Computed values

crystal & system & theory & remark & result \\
\hline
5-layer stack of H-MoTe2 in AbA BcB AbA BcB CaC stacking & atomic planes listed from the bottom, A/B/C for anions and a/b/c for cations & LDA & not checked against measurements & calculated band gap 0.76 eV \\
wurtzite GaN co-doped with Ca (16.7% of cation sites) and Ti (16.7% of cation sites) & (0001) epitaxial film, +2% biaxial strain, alloy modeled by one Ga$_{32}$Ca$_{8}$Ti$_{8}$N$_{48}$ SQS & HSE06 on r2SCAN+rVV10 geometries & this method missed its lab check & calculated band gap (counting any defect levels) 2.63 eV \\
m-ZrO$_{2}$ (P21/c) with 3.12% Se on the anion sublattice & no applied stress or strain, modeled with a Zr$_{32}$O$_{62}$Se$_{2}$ cell & r²SCAN & not checked against measurements & calculated band gap (counting any defect levels) 2.87 eV \\
monoclinic (P21/c) Hf0.5Zr0.5O2 with Al on 6.25% of the cation sites and F on 3.12% of the anion sites & stress-free, one quasi-random Hf15Zr15Al2O62F2 cell & HSE06 on r2SCAN+rVV10 geometries & not checked against measurements & calculated band gap (counting any defect levels) 5.46 eV \\